First-principles data

Crystal  Symmetry  Case  Method  Result
LiSnC3  P4mm  on the lattice of LiSnO3  DFT-PBE  near-Fermi-level density of states (DOS, window half-width ≈ 0.2 eV) 0.319 states/eV per atom
body-centered cubic Ta  -  +1.5% (110) biaxial strain  TPSS  near-Fermi-level density of states (DOS, window half-width ≈ 0.2 eV) 1.369 states/eV per atom; mean Fermi speed 5.820 10⁵ m/s; average in-plane normal stress (+ tensile, − compressive) 4.155 GPa
Li2BiNbO6  P4/m  -  DFT-PBE  near-Fermi-level density of states (DOS, window half-width ≈ 0.2 eV) 0.024 states/eV per atom
WPdGe2  P21  -  revPBE  near-Fermi-level density of states (DOS, window half-width ≈ 0.2 eV) 0.329 states/eV per atom
rock-salt InN  Fm-3m  -  MS2  near-Fermi-level density of states (DOS, window half-width ≈ 0.2 eV) 0.020 states/eV per atom
WNb3Mo2C3  P3m1  -  DFT (LDA)  near-Fermi-level density of states (DOS, window half-width ≈ 0.2 eV) 0.377 states/eV per atom
rock-salt TiN  Fm-3m  -  LAK  near-Fermi-level density of states (DOS, window half-width ≈ 0.2 eV) 0.428 states/eV per atom; mean Fermi speed 7.051 10⁵ m/s
TaFeSr2O6  P4/mmm, tetragonal  uniaxially strained by +1.6% along [100], zero transverse strain  DFT-r2SCAN  near-Fermi-level density of states (DOS, window half-width ≈ 0.2 eV) 0.137 states/eV per atom; spin polarization near the Fermi level -67.16 %; max. atomic spin moment ms 4.015 Bohr magnetons; E_strain 3.289 meV per atom; σ (uniaxial, tension positive) 5.354 GPa
ordered W0.5Mo0.5N  P-3m1, trigonal  +2% (11-20) biaxial strain  revPBE  near-Fermi-level density of states (DOS, window half-width ≈ 0.2 eV) 0.469 states/eV per atom; mean Fermi speed 7.020 10⁵ m/s
SnHgSTe  P4/mmm, tetragonal  pressure: 4 GPa  DFT-r2SCAN  near-Fermi-level density of states (DOS, window half-width ≈ 0.2 eV) 0.227 states/eV per atom; mean Fermi speed 8.471 10⁵ m/s
Sn2GeSi  R3m  -1% uniaxial strain along [0001]  DFT (LDA)  near-Fermi-level density of states (DOS, window half-width ≈ 0.2 eV) 0.181 states/eV per atom; E_strain 0.959 meV per atom; σ (uniaxial, tension positive) -0.977 GPa
NbTi2N3  P-3m1, trigonal  at the lattice parameters of Zr2NbN3  DFT-PBEsol  near-Fermi-level density of states (DOS, window half-width ≈ 0.2 eV) 0.559 states/eV per atom